Simulation summary

We ran DFT (PBEsol) on the (110) surface of beta-Co2As2O7 in C2/m (9.9 Å film) and found that its net magnetization is 0.55 μ_B/atom.

We ran DFT (r2SCAN) on a neutral missing Sn atom (V_Sn) (next to 2 Sb, 2 Se and 2 Te) in Sn4Sb2TeSe in #42 (supercell of 32 atoms) and found that its N(E) within ~0.4 eV of EF is 0.409 states/eV per atom.

We ran DFT (r2SCAN) on a neutral Rh vacancy in LaRhAl4Si2 in P4/mmm (32-atom cell) and found that its N(E) within ~0.4 eV of EF is 0.346 states/eV per atom.

We ran DFT (r2SCAN) on LaHf2Ir2 in #139 and found that its N(E) within ~0.4 eV of EF is 0.779 states/eV per atom.

We ran rVV10 on a freestanding sheet of TaMo2S6 in #8 (number of layers: 1) and found that its ΔEf is -0.93 eV/atom.

When Mo4C3 in #160 is calculated with hybrid DFT (HSE06) (remark: doubtful: the average over energy may be far from the value at the Fermi level itself, and can even change the other way), the N(E) within ~0.4 eV of EF is 0.429 states/eV per atom.

When the (110) surface of TiV5 in C2/m (3.6 Å film) is calculated with DFT (PBEsol), the N(E) within ~0.2 eV of EF is 1.876 states/eV per atom.

When Te substituting for I (1-fold site) in AgTl2I3 in R-3 (1 in 18) is calculated with mBEEF, the total spin moment ms of the cell is 1.003 μ_B and the largest single-site spin moment (m_max) is 0.391 μ_B.

When an Al dopant on an In site (Al_In) (next to 4 Ag and 8 Ti) in Ti4AgIn3 in #69 (1 of 12 replaced) is calculated with PET-OMAD-S (machine-learned potential), the substitutional energy is -0.20 eV.

We ran MACE-MPA-0 (machine-learned potential) on a neutral missing Ta atom (V_Ta) in TaFe in #221 (Ta-rich environment, 32 atoms per supercell) and found that its formation energy is 2.20 eV.

We ran DFT (r2SCAN) on a (010)-oriented film of ReFeP (t ≈ 8 Å, outermost Fe atoms replaced with Co) and found that its work function φ is 5.02 eV.

We ran HISS on the (100) surface of β-ZrSi in Cmcm (5.6 Å film) (remark: doubtful: it includes the strain energy of another functional's geometry) and found that its surface formation energy is 2.56 J/m^2.

When HfTi2C3 in I4/mmm is calculated with MACE-MPA-0 (machine-learned potential), the ΔEf is -0.88 eV/atom.

We ran HSE12s on a freestanding sheet of Ga6Te3SeS2 in #8 (number of layers: 1) (remark: doubtful) and found that its electron affinity (EA) is 3.30 eV.

We ran DFT (r2SCAN) on Ge substituting for C (site 4 of 6) in Ta4NbV3C8 in Pmm2 (1 in 16) and found that its lattice parameter a is 3.152 Å, its cell length b is 8.786 Å, its unit-cell edge length c is 6.259 Å, its ⟨dNN⟩ (dopant site, 6-fold coordination) is 2.404 Å and its per-atom volume change ΔV/V0 is 4.027 %.

When the (010) surface of In5NP2As2 in Cm (4.1 Å film) is calculated with DFT (r2SCAN), the electron affinity (EA) is 3.61 eV.